{"formula": "rhombohedral BiFeO3", "sg": "R3c", "case": "-1% biaxial strain in the (11-20) plane", "xc": "GGA-PBEsol", "computed band gap [eV]": 0.8}
{"formula": "BiAlO3", "sg": "#164", "xc": "HSE", "computed band gap [eV]": 2.5}